Task: estimate the PBE+D3(BJ) result for HfCl4 (P2/c) (uniaxial [001] strain of -1%).
Answer: energy relative to the unstrained cell 0.370 meV/atom and uniaxial stress, positive in tension -0.349 GPa

Q: What does PBE+D3(BJ) give for ordered MoS1.5Te0.5 (Imm2) (uniaxial [100] strain of -0.8%)?
A: The energy relative to the unstrained cell is 0.803 meV/atom and the uniaxial stress, positive in tension is -1.547 GPa.

Q: What does PW91 give for ZrSnSi2O8 (Immm) ((001)-plane biaxial strain: -1.5%) (remark: doubtful: it includes the strain energy of another functional's geometry)?
A: The energy relative to the unstrained cell is 20.48 meV/atom.

Q: What does PBEsol give for Sr2ZrTiO6 (I4/m) ((110)-plane biaxial strain: -1.5%)?
A: The energy relative to the unstrained cell is 7.427 meV/atom and the mean in-plane stress, positive in tension is -6.082 GPa.

Task: estimate the PET-OMat-S (machine-learned potential) result for ordered Hf0.5Ti0.5O2 (P21) (uniaxial [001] strain of +3%).
Answer: energy relative to the unstrained cell 7.488 meV/atom and uniaxial stress, positive in tension 7.200 GPa

Task: estimate the Stillinger-Weber (force field) result for ordered ZnS0.6Se0.4 (R3m) (sheared by +3% between the [0001] and [1-100] axes).
Answer: energy relative to the unstrained cell 1.913 meV/atom and shear stress 0.982 GPa

Task: estimate the SevenNet-l3i5 (machine-learned potential) result for YFe2 (P63/mmc) ((0001)-plane biaxial strain: +2.25%).
Answer: energy relative to the unstrained cell 6.829 meV/atom and mean in-plane stress, positive in tension 3.015 GPa

Task: estimate the PET-OMat-S (machine-learned potential) result for ordered Sn0.125Si0.375Ge0.5 (Amm2) (sheared by +1.2% between the [100] and [001] axes).
Answer: energy relative to the unstrained cell 0.622 meV/atom and shear stress 0.665 GPa